sellaite (magnesium difluoride), Zn in an interstitial position by HSE06 (remark: the guest may have taken a host atom's site) → r_min(Zn–F), charge state q = +2 1.84 Å
α-calcium difluoride, substitutional Zn on the Ca site by DD-RSH-CAM (remark: this charge state isn't settled) → r_min(Zn–F), charge state q = +2 1.93 Å, Zn dopant offset from the lattice site at q = +2 0.61 Å, r_min(Zn–F), charge state q = +1 2.01 Å, Zn dopant offset from the lattice site at q = +1 0.37 Å, r_min(Zn–F), charge state q = 0 2.04 Å, Zn dopant offset from the lattice site at q = 0 0.01 Å